With r2SCAN+rVV10, we obtain for HfHO in P-4m2, tetragonal a total magnetic moment per atom of 0.00 μB/atom.
Calculations on Sr2HfO3 in Immm, orthorhombic with r²SCAN yield a total magnetic moment per atom of 0.00 μB/atom.
With r2SCAN+rVV10, we obtain for PtHfTeSe6 in P2/m, monoclinic a total magnetic moment per atom of 0.00 μB/atom.
Calculations on Sc4Co2Pd5Sn4 in P-42m with r²SCAN yield a total magnetic moment per atom of 0.00 μB/atom.
With r²SCAN, we obtain for CoMnFeCrN4 in P4/nmm, tetragonal a total magnetic moment per atom of 0.51 μB/atom.
Calculations on MoF3 in R-3c with r2SCAN+U+rVV10 yield a total magnetic moment per atom of 0.00 μB/atom.
Calculations on AgScZrTe4 in P2/m, monoclinic with r2SCAN+rVV10 yield a total magnetic moment per atom of 0.00 μB/atom.
Calculations on PbMn2F6 in Pmn21, orthorhombic with r2SCAN+U yield a total magnetic moment per atom of 0.00 μB/atom.
With r2SCAN+rVV10, we obtain for Sn3NbTe5 in I-4 (remark: the magnetic order is undecided) a total magnetic moment per atom of 0.00 μB/atom.
With r²SCAN, we obtain for CaZnUO5 in P21/m, monoclinic a total magnetic moment per atom of 0.00 μB/atom.
With r²SCAN, we obtain for ordered MnHg0.5Cd0.5 in P4/mmm, tetragonal a total magnetic moment per atom of 0.00 μB/atom.
Calculations on LaMnF6 in P4/nmm, tetragonal with r2SCAN+U yield a total magnetic moment per atom of 0.00 μB/atom.
With HSE, we obtain for Ba2InV3O11 in P21/c, monoclinic a total magnetic moment per atom of 0.00 μB/atom.
Calculations on Ag2CrSi in F-43m with r²SCAN (remark: the magnetic order is undecided) yield a total magnetic moment per atom of 0.93 μB/atom.
Calculations on BaYGaTe4 in Pnma with r²SCAN yield a total magnetic moment per atom of 0.00 μB/atom.
With r²SCAN, we obtain for NaCaY2Mn2Zr2O12 in P1 a total magnetic moment per atom of 0.35 μB/atom.
With r²SCAN, we obtain for MnV11N6H2 in Cm, monoclinic (remark: the magnetic order is undecided) a total magnetic moment per atom of 0.16 μB/atom.
With r²SCAN, we obtain for CaZrO3 in R3c, rhombohedral a total magnetic moment per atom of 0.00 μB/atom.
With r2SCAN+rVV10, we obtain for Na13Sn4TcO18 in C2, monoclinic a total magnetic moment per atom of 0.00 μB/atom.
With r²SCAN, we obtain for Cs15NaAu16 in Fm-3m a total magnetic moment per atom of 0.00 μB/atom.
Calculations on BaMn3S4 in P2/c, monoclinic with r²SCAN yield a total magnetic moment per atom of 0.00 μB/atom.
With r2SCAN+rVV10, we obtain for Nb4P3N in Imm2, orthorhombic a total magnetic moment per atom of 0.00 μB/atom.
Calculations on BaZnSbTe4 in P21/c, monoclinic with r2SCAN+rVV10 yield a total magnetic moment per atom of 0.00 μB/atom.
With r²SCAN, we obtain for K2CuFe2(SH)S3 in Aem2 a total magnetic moment per atom of 0.00 μB/atom.